transition-state theory on rev-vdW-DF2//r²SCAN+rVV10 gives the reaction SiH3CH3(g) → SiH2CH3* + H* (dissociative adsorption) at the two atoms of one dimer (bare Si and bare Si) on clean Si(001)-2×1 with a single Sb atom at the nearest non-bonded equivalent surface site (slab model with a 2.36 nm² lateral cell) (remark: r2SCAN+rVV10 missed its lab check on barriers) a common logarithm of the rate constant in s⁻¹ for the adsorbed reactant to cross the barrier at 800 °C of 10.4 and a common logarithm of the rate constant in s⁻¹ for the adsorbed reactant to cross the barrier at 1000 °C of 10.7.

transition-state theory on rev-vdW-DF2//r²SCAN+rVV10 predicts that the reaction Cl* + SiMe3* → SiMe3Cl (ligand's removal by a reducing agent's fragment; following SiMe3Cl → SiMe3* + Cl*; the grafted Si is bonded to three Ru of the surface) on bare Ru(0001) (1.01 nm² cell) (remark: not checked against measurements; a higher saddle may lie on the way; a lower path may exist; the products lie above the transition state) has a lg(k/s⁻¹) at 100 °C of -10.8, a lg(k/s⁻¹) at 200 °C of -5.4, a lg(k/s⁻¹) at 300 °C of -1.9 and a lg(k/s⁻¹) at 400 °C of 0.5.

transition-state theory on rev-vdW-DF2//r²SCAN+rVV10 gives the etch step (*O)3SiBr + HF(g) + H2O(g) → (*O)2SiBrF + *OH + H2O(g) (HF breaking the Si-O back bond, with H2O as the proton's relay) on OH-terminated SiO₂(101) (α-cristobalite, single silanols, 4.9 OH nm⁻²) (simulation box with 1.63 nm² in-plane area) (remark: r2SCAN+rVV10 missed its lab check on barriers; the products lie above the transition state) a log10 of the rate constant in s⁻¹ for passage from the adsorbed state through the TS at 25 °C of -11.6, a log10 of the rate constant in s⁻¹ for passage from the adsorbed state through the TS at 250 °C of -1.4 and a log10 of the rate constant in s⁻¹ for passage from the adsorbed state through the TS at 600 °C of 4.0.

transition-state theory on r²SCAN+rVV10 predicts that the etch step (*Ge)(*GeH)2GeF + HF(g) + HF(g) → (*Ge)(*GeH)GeF2 + *GeH2 + HF(g) (HF breaking the Ge-Ge chain bond, with a second HF as the proton's relay) on H-covered Ge(110) with one adatom bound to each topmost Ge (simulation box with 1.36 nm² in-plane area) (remark: this method missed its lab check on barriers) has a log10 of the rate constant in s⁻¹ for passage from the adsorbed state through the TS at 25 °C of -22.8, a log10 of the rate constant in s⁻¹ for passage from the adsorbed state through the TS at 250 °C of -7.8 and a log10 of the rate constant in s⁻¹ for passage from the adsorbed state through the TS at 600 °C of 0.2.

transition-state theory on ωB97M-V//r²SCAN+rVV10 predicts that the reaction O-Zr(NMe2)3* + O3 → O-Zr(NMe2)2(NMeCH2-OOOH)* (oxidant's insertion; following O-H* + Zr(NMe2)4 → O-Zr(NMe2)3* + HNMe2; the grafted Zr is bonded to two O of the surface) on hydroxylated m-ZrO₂(1̄11) with 4.5 bridging OH groups per nm² (slab model with a 1.33 nm² lateral cell) (remark: not checked against measurements; a higher saddle may lie on the way; a lower path may exist; an electron probably moves on adsorption; one determinant describes ozone poorly; the surface has already gained unpaired spins) has a common logarithm of the rate constant in s⁻¹ for the adsorbed reactant to cross the barrier at 100 °C of -4.6, a common logarithm of the rate constant in s⁻¹ for the adsorbed reactant to cross the barrier at 200 °C of -0.7, a common logarithm of the rate constant in s⁻¹ for the adsorbed reactant to cross the barrier at 300 °C of 1.8 and a common logarithm of the rate constant in s⁻¹ for the adsorbed reactant to cross the barrier at 400 °C of 3.6.

transition-state theory on HSE06-D3(BJ)//r²SCAN+rVV10 predicts that the reaction Bi (adatom) + Ge (top layer) → Bi (top layer) + Ge (adatom) (an adatom's exchange into the top layer) on clean Ge-terminated Si(001)-(2×1) (slab model with a 2.36 nm² lateral cell) (remark: not checked against measurements) has a lg(k/s⁻¹) at 400 °C of 6.6, a lg(k/s⁻¹) at 600 °C of 8.0, a lg(k/s⁻¹) at 800 °C of 8.9 and a lg(k/s⁻¹) at 1000 °C of 9.5.

transition-state theory on HSE06-D3(BJ)//r²SCAN+rVV10 predicts that the etch step (*N)2(*NH)Si(NH2) + HF(g) + HF(g) → (*N)2(*NH)SiF + HF(g) + NH3(g) (HF replacing NH2, with a second HF as the proton's relay) on β-Si₃N₄ (0001) slab with 6.0 surface NH₂ and 6.0 surface NH per square nanometer (periodic surface cell, 1.50 nm² in area) (remark: r2SCAN+rVV10 missed its lab check on barriers; a higher saddle may lie on the way; the saddle covers only a later part of the step) has a log10 k (k in s⁻¹) at 25 °C, starting from an intermediate of -8.3, a log10 k (k in s⁻¹) at 250 °C, starting from an intermediate of 0.7 and a log10 k (k in s⁻¹) at 600 °C, starting from an intermediate of 5.6.

transition-state theory on HSE06-D3(BJ)//r²SCAN+rVV10 predicts that the reaction CH3* + H* → CH4(g) (recombinative desorption) at the two atoms of one dimer (Ga-CH3 and P-H) on otherwise clean GaP(001) with the (2×4) mixed-dimer reconstruction (slab model with a 2.36 nm² lateral cell) (remark: r2SCAN+rVV10 missed its lab check on barriers; a higher saddle may lie on the way; the surface rearranged as it relaxed) has a lg(k/s⁻¹) at 400 °C of 1.0, a lg(k/s⁻¹) at 550 °C of 3.2 and a lg(k/s⁻¹) at 700 °C of 4.8.

transition-state theory on rev-vdW-DF2//r²SCAN+rVV10 predicts that the reaction H* + H* → H2(g) (recombinative desorption) at neighbouring atoms of two dimers in one row (Si-H and Si-H) on otherwise clean Si₀.₇₅Ge₀.₂₅(001) in its 2×1 reconstruction (slab model with a 2.41 nm² lateral cell) (remark: r2SCAN+rVV10 missed its lab check on barriers; one random arrangement of the alloy) has a lg(k/s⁻¹) at 400 °C of 0.5, a lg(k/s⁻¹) at 600 °C of 3.4, a lg(k/s⁻¹) at 800 °C of 5.3 and a lg(k/s⁻¹) at 1000 °C of 6.6.

transition-state theory on rev-vdW-DF2//r²SCAN+rVV10 gives the reaction CH3* + H* → CH4(g) (recombinative desorption) at two neighbouring rebonded atoms at a step's foot (Si-CH3 and Ge-H) on 2×1-reconstructed Si(001) with rebonded SB steps, otherwise Cl-terminated (slab model with a 4.73 nm² lateral cell) (remark: r2SCAN+rVV10 missed its lab check on barriers) a lg(k/s⁻¹) at 400 °C of -4.1, a lg(k/s⁻¹) at 600 °C of -0.1, a lg(k/s⁻¹) at 800 °C of 2.5 and a lg(k/s⁻¹) at 1000 °C of 4.2.

transition-state theory on ωB97M-V//r²SCAN+rVV10 predicts that the etch step (*Si)2(*SiH)Si(OH) + HF(g) + HF(g) → (*Si)(*SiH)SiF(OH) + *SiH + HF(g) (HF breaking the Si-Si back bond, with a second HF as the proton's relay) on Si(100)-(2×1), with one OH and one H on each dimer, and every OH on the same side of the row (1.18 nm² cell) (remark: r2SCAN+rVV10 missed its lab check on barriers) has a lg(k/s⁻¹) at 25 °C, reactant already adsorbed of -14.6, a lg(k/s⁻¹) at 250 °C, reactant already adsorbed of -2.6 and a lg(k/s⁻¹) at 600 °C, reactant already adsorbed of 3.9.

transition-state theory on HSE06-D3(BJ)//r²SCAN+rVV10 predicts that the reaction C (second layer) + Si (top layer) → C (top layer) + Si (second layer) (direct exchange between the top two layers; the two bonded atoms swap places directly, with no adatom or vacancy to help) on biaxially strained Cl-covered Si(001)-(2×1), ε = +1.5% (slab model with a 2.44 nm² lateral cell) (remark: not checked against measurements) has a lg(k/s⁻¹) at 400 °C of -7.9, a lg(k/s⁻¹) at 600 °C of -3.1, a lg(k/s⁻¹) at 800 °C of 0.0 and a lg(k/s⁻¹) at 1000 °C of 2.1.